Formula; Symmetry; Case; Theory; Remark; Result
Ge5SiC2; R3m; -; r2SCAN; -; mean density of states in a window of roughly ±0.2 eV centred on E_F 0.089 states/eV per atom
In3As2Sb; Imm2; -; PBEsol; -; mean atomic volume 30.2 A^3/atom
PbCdSnTe3; Imm2; -; MACE-MPA-0 (machine-learned potential); without LO-TO splitting; highest-frequency Γ mode without LO–TO splitting 106 cm⁻¹
VPd7; I4/mmm; -; GFN1-xTB (tight binding); -; bulk modulus B_0 144 GPa
Rb3AsO4; P63; -; HSE06; -; mean atomic volume 26.9 A^3/atom
Cs2KCo3Se6; C2/m; +2.4% biaxial strain in the (100) plane; GW (G0W0@PBEsol); -; theoretical E_gap 0.88 eV
Al2In3Ga3N8; P3m1; -; HSE06; -; mean atomic volume 12.6 A^3/atom
Ag5Pt; Pmmm; -; LDA; -; mean density of states in a window of roughly ±0.2 eV centred on E_F 0.282 states/eV per atom
TiMoC; Pmn21; -; PET-OMAD-S (machine-learned potential); -; bulk modulus B_0 222 GPa
Mg3P2; P-3m1; -; LDA; without LO-TO splitting; highest-frequency Γ mode without LO–TO splitting 349 cm⁻¹
TaIrRhIn; I-4m2; same cell size and shape as ZrIrRhIn; r2SCAN; -; product of resistivity and electron mean free path along the c direction 13.68 10⁻¹⁶ Ω m²
Pt3Al; Pm-3m; -2.25% strain applied along the [111] axis; mBEEF; -; mean atomic volume 14.0 A^3/atom
Al4AsSb3; Pmm2; -; LMBJ; -; theoretical minimum direct band gap 1.439 eV
Cd2Hg2ZnSe5; R3m; ε_biax = -1.2% in the (10-10) plane; Stillinger-Weber (force field); -; "E(ε) − E(0) 2.380 meV atom⁻¹; average in-plane stress (tensile positive) -1.206 GPa"
CaRu2SiP; I4mm; same cell size and shape as SrRu2SiP; revTPSS; -; theoretical E_gap 0.00 eV
Zr3N2; R-3m; at 4.5 GPa; AM05; -; mean atomic volume 13.9 A^3/atom